Simulation summary

Q: What does r2SCAN+rVV10 give for a neutral Ga monovacancy (site 3 of 3) in intermetallic Y2PdAu3Ga4 (space group P-4m2) (30-atom supercell, referenced to the pure elements)?
A: The defect formation enthalpy ΔHf is 1.46 eV.

Q: What does GGA-PBEsol give for a neutral P antisite on the In site (site 4 of 4) in In7NP6 (space group Imm2) (28-atom supercell, referenced to the pure elements)?
A: The defect formation enthalpy ΔHf is 1.33 eV.

Q: What does SevenNet-l3i5 (machine-learned potential) give for a neutral Ca monovacancy in sodium calcium chromium hydride NaCaCrH6 (space group F-43m) (36-atom supercell, referenced to the pure elements)?
A: The defect formation enthalpy ΔHf is 3.26 eV.

Q: What does HSE give for a neutral Te antisite on the Se site in Pb6S3Se2Te (space group P-3m1) (36-atom supercell, referenced to the pure elements)?
A: The defect formation enthalpy ΔHf is 0.44 eV.

Q: What does r²SCAN give for a neutral Se antisite on the Sn site (3-fold site) in Ge2SeSn2Te3 (space group R3m) (32-atom supercell, referenced to the pure elements)?
A: The defect formation enthalpy ΔHf is 1.50 eV.

Q: What does OFR2 give for a neutral Se antisite on the Pb site (site 2 of 7) in Pb7Se4Te3 (space group Cm) (42-atom supercell, referenced to the pure elements) (remark: doubtful: it includes the strain energy of another functional's geometry)?
A: The defect formation enthalpy ΔHf is 2.38 eV.

Q: What does r²SCAN give for a neutral Sb monovacancy (8-fold site) in calcium manganese antimonide CaMnSb2 (space group P4/nmm) (32-atom supercell, referenced to the pure elements) (remark: not the ground state; doubtful)?
A: The defect formation enthalpy ΔHf is 1.04 eV.

Q: What does r²SCAN give for a neutral N monovacancy (next to 3 Hf and 3 Sc) in scandium hafnium nitride Sc4HfN4 (space group R-3m) (36-atom supercell, referenced to the pure elements) (remark: doubtful)?
A: The defect formation enthalpy ΔHf is 4.41 eV.

Q: What does r2SCAN+rVV10 give for a neutral Pb monovacancy (site 2 of 3) in Pb3Se3SnTe (space group P4mm) (32-atom supercell, referenced to the pure elements)?
A: The defect formation enthalpy ΔHf is 1.52 eV.

Q: What does PET-OMat-S (machine-learned potential) give for a neutral Ge antisite on the Sn site (next to 3 Ge and 1 Sn) in tin germanide Sn2Ge5 (space group P-1) (28-atom cell, Sn-rich growth conditions)?
A: The defect formation enthalpy ΔHf is -0.11 eV.

Task: estimate the r²SCAN result for a neutral Ti antisite on the Ni site in intermetallic Ti2WNi (space group Fm-3m) (32-atom supercell, referenced to the pure elements).
Answer: defect formation enthalpy ΔHf 0.79 eV

Task: estimate the HSE result for a neutral native Ag interstitial in intermetallic Au6AgSn (space group P-6m2) (24-atom supercell, referenced to the pure elements) (remark: doubtful: it includes the strain energy of another functional's geometry).
Answer: defect formation enthalpy ΔHf 2.22 eV

Task: estimate the r2SCAN+rVV10 result for a neutral Ni antisite on the Si site in hafnium nickel silicide Hf2NiSi2 (space group P4/mbm) (30-atom supercell, referenced to the pure elements) (remark: doubtful: it includes the strain energy of another functional's geometry).
Answer: defect formation enthalpy ΔHf 0.79 eV

Q: What does PET-OMat-S (machine-learned potential) give for a neutral La vacancy (next to 1 Ni and 6 Pt) in La4Pt3Ni (space group Pmm2) (32-atom cell, from the pure elements)?
A: The defect formation enthalpy ΔHf is 2.71 eV.

Q: What does HSE give for a neutral La vacancy (next to 1 La, 12 Rh and 3 Sr) in SrLa3Rh8 (space group R3m) (36-atom cell, from the pure elements) (remark: doubtful: it includes the strain energy of another functional's geometry)?
A: The defect formation enthalpy ΔHf is 2.91 eV.

Task: estimate the r²SCAN result for a neutral Y antisite on the La site (site 1 of 2) in lanthanum yttrium scandium oxide La2Y2Sc2O9 (space group Cm) (30-atom supercell, referenced to the pure elements).
Answer: defect formation enthalpy ΔHf -0.43 eV

Task: estimate the GGA-PBEsol result for a neutral Ag-on-Au antisite in Au2AgZn (space group P4/mmm) (32-atom cell, from the pure elements).
Answer: defect formation enthalpy ΔHf 0.16 eV

Task: estimate the PET-OMat-S (machine-learned potential) result for a neutral Pb monovacancy (next to 1 S and 5 Se) in Pb8SSe6Te (space group Cmmm) (32-atom supercell, referenced to the pure elements).
Answer: defect formation enthalpy ΔHf 1.89 eV

Task: estimate the optB88-vdW result for a neutral native Ge interstitial in ordered Sn0.5Ge0.5O (space group P4/nmm) (32-atom supercell, referenced to the pure elements) (remark: doubtful: it includes the strain energy of another functional's geometry).
Answer: defect formation enthalpy ΔHf 4.28 eV

Q: What does rVV10 give for a neutral S monovacancy in bismuth sulfide bromide (space group P21/m) (24-atom supercell, referenced to the pure elements)?
A: The defect formation enthalpy ΔHf is 1.60 eV.

Task: estimate the GGA-PBEsol result for a neutral Pd antisite on the Ag site in intermetallic Zr4PdAg (space group P4/mmm) (24-atom supercell, referenced to the pure elements).
Answer: defect formation enthalpy ΔHf -0.95 eV

Task: estimate the r2SCAN+D3(BJ) result for a neutral Rh vacancy (site 1 of 2) in La5Rh2Au (space group Fmmm) (32-atom cell, from the pure elements).
Answer: defect formation enthalpy ΔHf 2.32 eV

Q: What does HSE give for a neutral Ti vacancy in Ti3Ge (space group Pm-3n) (32-atom cell, Ge-rich) (remark: doubtful: it includes the strain energy of another functional's geometry)?
A: The defect formation enthalpy ΔHf is 0.58 eV.

Task: estimate the SevenNet-l3i5 (machine-learned potential) result for a neutral Zr monovacancy in yttrium zirconium nitride Y2ZrN3 (space group I4/mmm) (30-atom supercell, referenced to the pure elements).
Answer: defect formation enthalpy ΔHf 2.66 eV